Calculated properties

We ran G0W0 from HSE06 with spin-orbit coupling on monoclinic SrSb2 [P21/m, #11] (start: HSE06) and found that its G0W0 class margin is 0.31 eV and its signed inversion gap at the G0W0 level (negative when bands are inverted) is -0.85 eV.